| Formula | Theory | Remark | Result |
|---|---|---|---|
| lone Cu adatom on the Mn-alloyed Ru(0001) surface, with Mn in 25% of top-layer sites | PBEsol | the added element's arrangement is assumed | distance to the nearest Mn atom (at the easiest hop's saddle) 2.36 Å; height above the clean surface's outermost atom (at the easiest hop's saddle) 1.85 Å; Bader charge (at the easiest hop's saddle) -0.01 e; magnitude of its Hirshfeld spin moment (at the easiest hop's saddle) 0.06 μB |
| lone Ru adatom on the Mn-alloyed Cu(100) surface, with Mn in 25% of top-layer sites | PBEsol | functionals disagree on its spin; the added element's arrangement is assumed | distance to the nearest Mn atom (at its lowest site) 2.15 Å; height above the clean surface's outermost atom (at its lowest site) 1.37 Å; Bader charge (at its lowest site) -0.25 e; magnitude of its Hirshfeld spin moment (at its lowest site) 0.12 μB |